First-principles data

Q: What does HSE06 + SOC give for electrons as charge carriers in lanthanum tin oxide (La3SnO6) in R-3, No. 148?
A: The peak relaxation-time-normalized power factor at 300 K is 7.6 ×10¹⁰ W/(m K² s), the peak relaxation-time-normalized power factor at 600 K is 5.5 ×10¹⁰ W/(m K² s) and the peak relaxation-time-normalized power factor at 900 K is 4.2 ×10¹⁰ W/(m K² s).

Task: estimate the r²SCAN result for gold tin phosphide (Au3SnP7) in P21/m, No. 11 (evaluated at temperature T = 300 K).
Answer: a-axis κ_ph within one 100 nm crystallite 1.0 W m-1 K-1, b-axis lattice thermal conductivity of a single 100 nm grain 1.0 W m-1 K-1 and lattice contribution to the thermal conductivity along c within one grain of size 100 nm 1.0 W m-1 K-1

Task: estimate the r2SCAN+U result for CoInO6Te in P312, No. 149 (evaluated at temperature T = 300 K).
Answer: median mean free path of heat-carrying phonons 86 nm, median group velocity of heat-carrying phonons 3.4 km/s and thermal-conductivity-weighted median phonon lifetime 22 ps

Q: What does HSE06 + SOC give for holes in Bi6O8S in R-3?
A: The peak relaxation-time-normalized power factor at 300 K is 18 ×10¹⁰ W/(m K² s), the peak relaxation-time-normalized power factor at 600 K is 27 ×10¹⁰ W/(m K² s) and the peak relaxation-time-normalized power factor at 900 K is 29 ×10¹⁰ W/(m K² s).